Computed values

Formula & System & Theory & Remark & Result \\
\hline
cubic In$_{2}$O$_{3}$ & Mo atom occupying an In lattice site, charge +2, spin 1/2, on the In site with 6 O at a mean 2.19 Å, about C2 symmetry, nucleus: Mo with 6 O at 1.87 to 2.19 Å, part of the defect and with the most spin & r2SCAN on HSE06 geometries & transition-metal guests' couplings missed their lab check; the orbital term is left out, and may be large & isotropic hyperfine coupling constant a$_{iso}$ of ⁹⁵Mo 80.6 MHz; anisotropic ⁹⁵Mo hyperfine constant b (A∥ = a + 2b) 31.4 MHz \\
hydroxylated β-Ga$_{2}$O$_{3}$(010) with 5.8 terminal and 5.8 bridging OH/nm² & reaction O-Sn(iPr)(NMe2)2* + H2O → O-Sn(iPr)(NMe2)(OH)* + HNMe2 (co-reactant's ligand exchange; following O-H* + Sn(iPr)(NMe2)3 → O-Sn(iPr)(NMe2)2* + HNMe2; the grafted Sn is bonded to one O and two OH of the surface), 1.37 nm² cell & HSE06-D3(BJ)//r2SCAN+rVV10 & not checked against measurements; the reference surface relaxed to a lower form & pre-reaction adsorption energy, negative when bound -0.94 eV; reaction energy at the most stable site found, from separated reactants to separated products -1.10 eV; pre-desorption reaction energy, from separated reactants to adsorbed products -0.42 eV \\
the reaction MeCpH* → (MeCp)* + H* on Si-terminated ZrSi2(021) (axes c < a < b) & MeCpH: 1-methylcyclopentadiene & harmonic transition-state theory on RPBE//rev-vdW-DF2 & - & log10 k$_{fwd}$ (s⁻¹) at 200 °C 8.6; log10 k$_{fwd}$ (s⁻¹) at 300 °C 9.6; log10 k$_{fwd}$ (s⁻¹) at 400 °C 10.3; 300 °C reverse rate constant per site at unit coverages, log10(k/s⁻¹) 5.1; log10 of the reactive sticking coefficient at 300 °C -9.0 \\
rearranged form of amorphous Si3N4 with NH2 and NH & one impact of a neutral 25 eV H atom, incident along the normal, aimed at a point 0.1 Å from the highest Si atom, on a line that passes 0.60 Å from H 0.7 Å above the top and 0.66 Å from N at the top, slab at 0 K, depths below the host's highest atom, negative above it & r2SCAN molecular dynamics & one trajectory, not a mean; a learned potential made the glass & kinetic energy of the substrate at t = 22.2 fs 2.15 eV; kinetic energy of the substrate at t = 63.2 fs 1.82 eV; kinetic energy of the substrate at t = 103.6 fs 2.60 eV \\